DFT results

formula	space group	method	result
MgPdF$_{6}$	No. 163	r2SCAN meta-GGA	mean Bader charge (Mg) 1.81 e; mean Bader charge (Pd) 1.95 e; mean Bader charge (F) -0.63 e
Ti$_{2}$Ta$_{2}$Nb$_{5}$	No. 2	r2SCAN meta-GGA	mean Bader charge (Ti) 0.80 e; mean Bader charge (Ta) -0.32 e; mean Bader charge (Nb) -0.19 e
Cs$_{2}$CN$_{2}$	No. 71	r2SCAN+rVV10	mean Bader charge (Cs) 0.83 e; mean Bader charge (C) 1.54 e; mean Bader charge (N) -1.60 e
Sc$_{3}$CoNi$_{2}$	No. 65	r2SCAN meta-GGA	mean Bader charge (Sc) 1.47 e; mean Bader charge (Co) -1.42 e; mean Bader charge (Ni) -1.49 e
Y$_{4}$Ag$_{2}$In$_{5}$	No. 10	r2SCAN meta-GGA	mean Bader charge (Y) 1.56 e; mean Bader charge (Ag) -1.13 e; mean Bader charge (In) -0.80 e
Ca$_{2}$YMg$_{9}$	No. 166	r2SCAN meta-GGA	mean Bader charge (Ca) 1.27 e; mean Bader charge (Y) 1.32 e; mean Bader charge (Mg) -0.11 e
CsTlTiF$_{6}$	No. 149	r2SCAN meta-GGA	mean Bader charge (Cs) 0.95 e; mean Bader charge (Tl) 0.90 e; mean Bader charge (Ti) 2.54 e; mean Bader charge (F) -0.73 e
TmCu2Si2 (thulium copper silicide)	I4/mmm	r2SCAN meta-GGA	mean Bader charge (Tm) 1.65 e; mean Bader charge (Cu) -0.32 e; mean Bader charge (Si) -0.50 e
Tl$_{2}$FeSnCl$_{6}$	No. 2	r2SCAN+U+rVV10	mean Bader charge (Tl) 0.78 e; mean Bader charge (Fe) 1.36 e; mean Bader charge (Sn) 1.37 e; mean Bader charge (Cl) -0.72 e
Mg$_{2}$Rh$_{6}$N	No. 225	r2SCAN meta-GGA	mean Bader charge (Mg) 1.62 e; mean Bader charge (Rh) -0.38 e; mean Bader charge (N) -0.95 e
MoCr$_{4}$Al	No. 216	r2SCAN meta-GGA	mean Bader charge (Mo) -0.17 e; mean Bader charge (Cr) -0.26 e; mean Bader charge (Al) 1.19 e
MnFeSn$_{4}$	No. 140	r2SCAN meta-GGA	mean Bader charge (Mn) 0.45 e; mean Bader charge (Fe) -0.09 e; mean Bader charge (Sn) -0.09 e